Task: estimate the r2SCAN result for a Ga atom (bonded to 4 O; 2.48 Å from the defect) at interstitial H (charge -1; as a hydroxyl; nearest metals Zn at 2.4 Å, Ga at 2.5 Å, Ga at 2.5 Å, In at 2.7 Å and Zn at 3.2 Å) in InGaZnO4 with an amorphous structure (remark: such values missed their lab check; a learned potential made the glass; metals trap two of the electrons, and in HSE06 such forms are almost never as stable as charge +1; includes a lasting rearrangement of the glass).
Answer: ⁷¹Ga quadrupole coupling constant (C_Q) 26.2 MHz and quadrupolar asymmetry parameter ηQ 0.32